According to PBE, Zn4SnSiO8 [I-4] (under biaxial strain of -1.5% in the (110) plane) has a calculated lowest direct band-gap energy E_dir of 1.878 eV. At the r2SCAN level, Cd2PbSSe2 [I-4m2] shows a formation enthalpy of -0.64 eV/atom. At the PET-OMat-S (machine-learned potential) level, SiGe [P-3m1] (-1.5% uniaxial strain along [0001]) shows a softest optical mode frequency at q = 0 (negative if unstable) of 66.06 cm⁻¹. At the HSE06 level, KLiBi2O6 [R3m] (on the lattice of KLiNb2O6) shows a calculated bandgap energy of 0.00 eV.